Simulation summary

[r²SCAN+rVV10] tetragonal BaCoSn (P4/nmm): mean Bader atomic volume of barium = 31.4 Å³, mean Bader atomic volume of cobalt = 17.6 Å³, mean Bader atomic volume of tin = 35.1 Å³
[r2SCAN meta-GGA] tetragonal Mn2CoPt (P4/mmm): DOS at EF with SOC = 0.43 per eV per atom, cohesive energy with SOC = 4.48 eV atom⁻¹
[r²SCAN+rVV10] monoclinic Ba3Sc2Sb4 (C2/m): electron effective mass for density of states calculations = 5.5 m_0, NC (300 K) = 3.3e+20 cm^-3, CB1–CB2 separation = 0.07 eV, effective mass of holes = 0.57 m_0, hole density-of-states effective mass = 1.0 m_0, effective density of states in the valence band at room temperature = 2.5e+19 cm^-3
[r2SCAN meta-GGA] monoclinic Ca2Mg3Pd2 (C2/m): CIE L* = 88, a* (CIELAB colour) = 1, yellowness (b*) = 14, colour coordinate C* (CIELAB) = 14